Relaxed structures from a DFT study of the etch step (*Ge)(*Si)(*SiH)GeH + HCl(g) → (*Ge)(*SiH)GeHCl + *SiH (HCl breaking the Ge-Si back bond) on Si0.5Ge0.5(100)-(2×1), with one H on each dimer atom

They can include metastable forms, forms that only their symmetry keeps from distorting, and reference structures, such as a clean host or a free molecule. Many lattices were held, and may come from another functional. Learned potentials proposed many of the starting structures, and made any amorphous part.

A slab (1 Cl, 28 Ge, 25 H and 28 Si atoms), relaxed in r2SCAN+rVV10 with the first 32 atoms held:
82
Lattice="11.0667 0 0 0 11.0667 0 0 0 25" pbc="T T F"
H 3.598 0.842 6.015
H 9.121 0.841 6.005
H 4.704 1.916 6.021
H 10.257 1.954 6.036
H 0.807 3.582 6.037
H 6.372 3.599 6.016
H 1.93 4.685 6.029
H 7.483 4.721 6.046
H 9.133 6.326 6.044
H 3.584 6.371 6
H 4.724 7.489 6.036
H 10.237 7.505 6.044
H 0.831 9.102 6.049
H 6.342 9.119 6.042
H 1.928 10.234 6.016
H 7.467 10.225 6.018
Ge 2.767 0 6.959
Ge 8.3 0 6.959
Si 0 2.767 6.959
Ge 5.533 2.767 6.959
Ge 2.767 5.533 6.959
Si 8.3 5.533 6.959
Si 0 8.3 6.959
Si 5.533 8.3 6.959
Si 1.383 1.383 8.343
Ge 6.917 1.383 8.343
Si 4.15 4.15 8.343
Ge 9.683 4.15 8.343
Si 1.383 6.917 8.343
Si 6.917 6.917 8.343
Ge 4.15 9.683 8.343
Ge 9.683 9.683 8.343
Si 2.723 2.807 9.674
Si 0.053 5.512 9.705
Ge 5.532 5.537 9.728
Ge 2.755 8.279 9.746
Si 8.256 8.299 9.69
Si 5.549 11.045 9.719
Ge 11.065 0.046 9.765
Ge 8.331 2.745 9.793
Ge 4.115 1.382 10.991
Ge 9.664 6.897 10.992
Si 1.367 4.126 11.135
Si 6.937 4.173 11.071
Si 1.399 9.703 11.064
Si 9.715 1.4 11.235
Ge 4.164 6.924 11.233
Ge 6.902 9.661 11.177
Ge 5.533 2.781 12.366
Si 8.275 5.551 12.378
Ge 11.052 8.325 12.366
Si 2.77 11.052 12.37
Si 0.036 2.765 12.581
Ge 2.727 5.494 12.62
Ge 8.342 11.052 12.637
Si 5.541 8.302 12.666
Si 1.449 1.285 13.821
Ge 6.834 1.438 13.929
Ge 9.636 4.237 13.863
Si 6.99 6.839 13.881
Ge 1.287 6.988 13.934
Si 9.779 9.605 13.92
Si 4.076 9.766 13.86
Ge 4.226 4.082 13.954
Si 4.982 0.474 15.095
Ge 3.242 2.187 15.147
Si 6.068 5.065 15.133
Si 10.532 6.048 15.149
Ge 8.81 7.783 15.148
Ge 2.25 8.881 15.138
Si 0.499 10.597 15.072
Ge 7.781 3.315 15.169
H 5.336 0.101 16.507
H 5.721 5.43 16.534
H 10.879 5.648 16.543
H 0.157 11.011 16.465
H 2.825 2.515 16.598
H 8.187 2.961 16.617
H 8.421 8.164 16.59
H 2.612 8.547 16.592
H 5.379 9.481 17.105
Cl 5.495 8.237 17.429

A slab (1 Cl, 28 Ge, 25 H and 28 Si atoms), relaxed in r2SCAN+rVV10 with the first 32 atoms held:
82
Lattice="11.0667 0 0 0 11.0667 0 0 0 25" pbc="T T F"
H 3.598 0.842 6.015
H 9.121 0.841 6.005
H 4.704 1.916 6.021
H 10.257 1.954 6.036
H 0.807 3.582 6.037
H 6.372 3.599 6.016
H 1.93 4.685 6.029
H 7.483 4.721 6.046
H 9.133 6.326 6.044
H 3.584 6.371 6
H 4.724 7.489 6.036
H 10.237 7.505 6.044
H 0.831 9.102 6.049
H 6.342 9.119 6.042
H 1.928 10.234 6.016
H 7.467 10.225 6.018
Ge 2.767 0 6.959
Ge 8.3 0 6.959
Si 0 2.767 6.959
Ge 5.533 2.767 6.959
Ge 2.767 5.533 6.959
Si 8.3 5.533 6.959
Si 0 8.3 6.959
Si 5.533 8.3 6.959
Si 1.383 1.383 8.343
Ge 6.917 1.383 8.343
Si 4.15 4.15 8.343
Ge 9.683 4.15 8.343
Si 1.383 6.917 8.343
Si 6.917 6.917 8.343
Ge 4.15 9.683 8.343
Ge 9.683 9.683 8.343
Si 2.723 2.807 9.674
Si 0.053 5.512 9.705
Ge 5.532 5.537 9.728
Ge 2.754 8.28 9.746
Si 8.255 8.299 9.69
Si 5.549 11.045 9.718
Ge 11.065 0.047 9.764
Ge 8.331 2.745 9.792
Ge 4.114 1.382 10.99
Ge 9.663 6.897 10.993
Si 1.366 4.125 11.135
Si 6.936 4.172 11.071
Si 1.398 9.704 11.064
Si 9.715 1.401 11.235
Ge 4.162 6.924 11.232
Ge 6.901 9.661 11.175
Ge 5.531 2.779 12.366
Si 8.273 5.55 12.378
Ge 11.05 8.327 12.366
Si 2.769 11.052 12.37
Si 0.035 2.765 12.582
Ge 2.725 5.494 12.619
Ge 8.34 11.052 12.636
Si 5.538 8.302 12.664
Si 1.45 1.286 13.822
Ge 6.832 1.437 13.928
Ge 9.633 4.236 13.864
Si 6.987 6.84 13.878
Ge 1.282 6.988 13.932
Si 9.777 9.607 13.919
Si 4.074 9.766 13.86
Ge 4.225 4.084 13.952
Si 4.981 0.475 15.094
Ge 3.242 2.19 15.146
Si 6.064 5.069 15.133
Si 10.527 6.049 15.149
Ge 8.806 7.786 15.146
Ge 2.246 8.879 15.138
Si 0.498 10.598 15.073
Ge 7.775 3.316 15.168
H 5.339 0.112 16.506
H 5.717 5.438 16.533
H 10.875 5.65 16.543
H 0.155 11.013 16.464
H 2.826 2.516 16.598
H 8.181 2.963 16.617
H 8.411 8.166 16.586
H 2.616 8.545 16.59
H 5.375 9.496 17.107
Cl 5.497 8.287 17.537

A slab (1 Cl, 28 Ge, 25 H and 28 Si atoms), relaxed in r2SCAN+rVV10 with the first 32 atoms held:
82
Lattice="11.0667 0 0 0 11.0667 0 0 0 25" pbc="T T F"
H 3.598 0.842 6.015
H 9.121 0.841 6.005
H 4.704 1.916 6.021
H 10.257 1.954 6.036
H 0.807 3.582 6.037
H 6.372 3.599 6.016
H 1.93 4.685 6.029
H 7.483 4.721 6.046
H 9.133 6.326 6.044
H 3.584 6.371 6
H 4.724 7.489 6.036
H 10.237 7.505 6.044
H 0.831 9.102 6.049
H 6.342 9.119 6.042
H 1.928 10.234 6.016
H 7.467 10.225 6.018
Ge 2.767 0 6.959
Ge 8.3 0 6.959
Si 0 2.767 6.959
Ge 5.533 2.767 6.959
Ge 2.767 5.533 6.959
Si 8.3 5.533 6.959
Si 0 8.3 6.959
Si 5.533 8.3 6.959
Si 1.383 1.383 8.343
Ge 6.917 1.383 8.343
Si 4.15 4.15 8.343
Ge 9.683 4.15 8.343
Si 1.383 6.917 8.343
Si 6.917 6.917 8.343
Ge 4.15 9.683 8.343
Ge 9.683 9.683 8.343
Si 2.716 2.822 9.688
Si 0.056 5.516 9.717
Ge 5.52 5.536 9.723
Ge 2.748 8.278 9.747
Si 8.285 8.289 9.675
Si 5.539 11.054 9.71
Ge 11.065 0.04 9.766
Ge 8.333 2.741 9.791
Ge 4.096 1.381 10.996
Ge 9.684 6.904 11.021
Si 6.921 4.163 11.053
Si 1.387 9.69 11.073
Ge 6.939 9.671 11.106
Si 9.724 1.4 11.233
Si 1.369 4.155 11.175
Ge 4.156 6.927 11.236
Ge 5.508 2.789 12.363
Si 8.274 5.522 12.352
Ge 11.057 8.347 12.437
Si 2.76 11.026 12.373
Ge 8.305 0.006 12.607
Si 0.05 2.747 12.594
Si 5.615 8.307 12.563
Ge 2.727 5.537 12.701
Si 4.202 9.768 13.741
Ge 9.593 4.18 13.842
Si 6.971 6.813 13.82
Si 1.462 1.251 13.85
Ge 6.79 1.43 13.917
Si 9.691 9.625 13.92
Ge 4.208 4.06 13.986
Ge 1.22 6.995 14.069
H 3.334 8.817 14.474
Si 5.004 0.413 15.127
Si 6.054 5.071 15.123
Si 10.422 5.983 15.144
Ge 8.737 7.764 15.129
Ge 3.265 2.135 15.182
Ge 7.743 3.294 15.161
Si 0.269 10.752 15.155
Ge 1.346 8.705 15.896
H 10.795 0.321 16.394
H 5.732 5.506 16.513
H 10.735 5.586 16.547
H 5.415 11.063 16.493
H 2.836 2.472 16.626
H 8.17 2.946 16.604
H 8.293 8.134 16.56
H 0.345 8.152 16.942
Cl 3.11 8.931 17.172

A slab (1 Cl, 28 Ge, 25 H and 28 Si atoms), relaxed in r2SCAN+rVV10 with the first 32 atoms held:
82
Lattice="11.0667 0 0 0 11.0667 0 0 0 25" pbc="T T F"
H 3.598 0.842 6.015
H 9.121 0.841 6.005
H 4.704 1.916 6.021
H 10.257 1.954 6.036
H 0.807 3.582 6.037
H 6.372 3.599 6.016
H 1.93 4.685 6.029
H 7.483 4.721 6.046
H 9.133 6.326 6.044
H 3.584 6.371 6
H 4.724 7.489 6.036
H 10.237 7.505 6.044
H 0.831 9.102 6.049
H 6.342 9.119 6.042
H 1.928 10.234 6.016
H 7.467 10.225 6.018
Ge 2.767 0 6.959
Ge 8.3 0 6.959
Si 0 2.767 6.959
Ge 5.533 2.767 6.959
Ge 2.767 5.533 6.959
Si 8.3 5.533 6.959
Si 0 8.3 6.959
Si 5.533 8.3 6.959
Si 1.383 1.383 8.343
Ge 6.917 1.383 8.343
Si 4.15 4.15 8.343
Ge 9.683 4.15 8.343
Si 1.383 6.917 8.343
Si 6.917 6.917 8.343
Ge 4.15 9.683 8.343
Ge 9.683 9.683 8.343
Si 2.724 2.806 9.674
Si 0.054 5.512 9.705
Ge 5.533 5.536 9.728
Ge 2.754 8.28 9.746
Si 8.256 8.3 9.689
Si 5.55 11.044 9.719
Ge 11.066 0.046 9.766
Ge 8.332 2.743 9.793
Ge 4.116 1.382 10.99
Ge 9.663 6.896 10.992
Si 1.368 4.125 11.135
Si 6.937 4.17 11.071
Si 1.4 9.704 11.066
Si 9.715 1.399 11.236
Ge 4.164 6.926 11.233
Ge 6.904 9.661 11.177
Ge 5.534 2.776 12.367
Si 8.274 5.549 12.377
Ge 11.05 8.326 12.368
Si 2.771 11.053 12.373
Si 0.037 2.765 12.581
Ge 2.732 5.49 12.617
Ge 8.339 11.055 12.642
Si 5.54 8.305 12.667
Si 1.456 1.292 13.826
Ge 6.826 1.435 13.935
Ge 9.634 4.235 13.862
Si 6.987 6.838 13.878
Ge 1.282 6.977 13.93
Si 9.777 9.606 13.923
Si 4.091 9.782 13.863
Ge 4.229 4.08 13.953
Si 4.991 0.472 15.13
Si 6.069 5.065 15.133
Ge 8.805 7.781 15.15
Ge 2.245 8.887 15.11
Si 0.495 10.606 15.075
Ge 3.252 2.188 15.153
Ge 7.78 3.313 15.168
Si 10.527 6.045 15.151
H 5.344 0.089 16.524
H 5.722 5.438 16.531
H 10.878 5.645 16.544
H 0.164 11.005 16.474
H 2.819 2.533 16.597
H 8.189 2.964 16.617
H 8.409 8.16 16.591
H 2.597 8.551 16.586
H 4.251 8.437 17.197
Cl 5.493 8.306 17.525

A slab (1 Cl, 28 Ge, 25 H and 28 Si atoms), relaxed in r2SCAN+rVV10 with the first 32 atoms held:
82
Lattice="11.0667 0 0 0 11.0667 0 0 0 25" pbc="T T F"
H 3.598 0.842 6.015
H 9.121 0.841 6.005
H 4.704 1.916 6.021
H 10.257 1.954 6.036
H 0.807 3.582 6.037
H 6.372 3.599 6.016
H 1.93 4.685 6.029
H 7.483 4.721 6.046
H 9.133 6.326 6.044
H 3.584 6.371 6
H 4.724 7.489 6.036
H 10.237 7.505 6.044
H 0.831 9.102 6.049
H 6.342 9.119 6.042
H 1.928 10.234 6.016
H 7.467 10.225 6.018
Ge 2.767 0 6.959
Ge 8.3 0 6.959
Si 0 2.767 6.959
Ge 5.533 2.767 6.959
Ge 2.767 5.533 6.959
Si 8.3 5.533 6.959
Si 0 8.3 6.959
Si 5.533 8.3 6.959
Si 1.383 1.383 8.343
Ge 6.917 1.383 8.343
Si 4.15 4.15 8.343
Ge 9.683 4.15 8.343
Si 1.383 6.917 8.343
Si 6.917 6.917 8.343
Ge 4.15 9.683 8.343
Ge 9.683 9.683 8.343
Si 2.723 2.807 9.674
Si 0.053 5.511 9.705
Ge 5.534 5.534 9.728
Ge 2.755 8.279 9.746
Si 8.256 8.299 9.689
Si 5.55 11.044 9.719
Ge -0.001 0.046 9.765
Ge 8.331 2.743 9.793
Ge 4.116 1.382 10.989
Ge 9.662 6.895 10.992
Si 1.368 4.126 11.135
Si 6.937 4.169 11.072
Si 1.399 9.703 11.064
Si 9.715 1.4 11.235
Ge 4.165 6.924 11.232
Ge 6.903 9.66 11.177
Ge 5.532 2.777 12.369
Si 8.274 5.549 12.377
Ge 11.052 8.323 12.366
Si 2.77 11.053 12.369
Si 0.037 2.764 12.582
Ge 2.729 5.494 12.619
Ge 8.343 11.051 12.639
Si 5.541 8.303 12.665
Si 1.453 1.287 13.824
Ge 6.836 1.438 13.933
Ge 9.636 4.237 13.862
Si 6.991 6.841 13.879
Ge 1.288 6.987 13.934
Si 9.783 9.605 13.92
Si 4.078 9.769 13.857
Ge 4.228 4.084 13.955
Si 4.984 0.475 15.098
Si 6.07 5.069 15.134
Si 10.533 6.048 15.149
Ge 8.811 7.784 15.147
Ge 2.253 8.881 15.136
Si 0.502 10.597 15.074
Ge 3.245 2.191 15.151
Ge 7.781 3.317 15.171
H 5.338 0.1 16.508
H 5.725 5.441 16.534
H 10.878 5.647 16.543
H 0.159 11.01 16.468
H 2.828 2.517 16.603
H 8.185 2.963 16.621
H 8.411 8.163 16.586
H 2.626 8.546 16.587
H 5.361 9.484 17.229
Cl 5.487 8.262 17.614
